rev-vdW-DF2 predicts that SbBN2 [P-6m2] has a density of states within about 0.2 eV of the Fermi level of 0.475 states/eV per atom and a mean Fermi velocity of 4.364 10⁵ m/s.